Calculated properties

Q: What does SevenNet-0 (machine-learned potential) give for Ga substituting for Sn (site 2 of 2) in ZrNbSn2S8 (space group Pm) (1 in 8) (remark: doubtful: it includes the strain energy of another functional's geometry)?
A: The substitutional energy is -0.2 eV.

Q: What does PBEsol give for S substituting for I (site 2 of 4) in RaI4 (space group P-1) (1 in 24)?
A: The substitutional energy is 1.6 eV.

Q: What does LDA give for the point defect Sc(Cd) in chalcopyrite cadmium germanium arsenide (1 in 10) (remark: doubtful: it includes the strain energy of another functional's geometry)?
A: The substitutional energy is -0.6 eV.

Task: estimate the PET-OMat-S (machine-learned potential) result for the point defect Zn(In) in trigonal In₂Hf₄BN (space group P3̄m1, no. 164) (1 in 8).
Answer: substitutional energy 0.5 eV

Q: What does PBEsol give for the point defect Co(Ir) (8-fold site) in tetragonal Al₄NiPtIr₂ (space group P4mm, no. 99) (1 in 8)?
A: The substitutional energy is 0.7 eV.

Q: What does PBEsol give for the point defect Os(Ru) in tetragonal ZnRuZr₂ (space group P4/mmm, no. 123) (1 in 8)?
A: The substitutional energy is 0.1 eV.

Q: What does HSE06 give for the point defect Na(Rb) (8-fold site) in tetragonal MgRb₃H₅ (space group I4/mcm, no. 140) (1 in 12)?
A: The substitutional energy is 0.3 eV.

Q: What does PET-OMat-S (machine-learned potential) give for V substituting for Cd in stannite Cu2CdSiTe4 (space group I-42m) (1 in 4)?
A: The substitutional energy is 1.3 eV.

Q: What does rMS-RPBEl give for the point defect In(Pd) in CsCl-type PdSc (1 in 16) (remark: doubtful: it includes the strain energy of another functional's geometry)?
A: The substitutional energy is 1.1 eV.

Task: estimate the r²SCAN+rVV10 result for C substituting for N (site 2 of 4) in Sc7GaN8 (space group C2/m) (1 in 24).
Answer: substitutional energy 4.3 eV

Task: estimate the BLYP result for the point defect Bi(Se) in rhombohedral Ag₃NO₃Se (space group R3c, no. 161) (1 in 4) (remark: doubtful: it includes the strain energy of another functional's geometry).
Answer: substitutional energy 0.7 eV

Task: estimate the PBEsol result for the point defect Pb(Ti) in orthorhombic calcium titanate (1 in 8).
Answer: substitutional energy 7.8 eV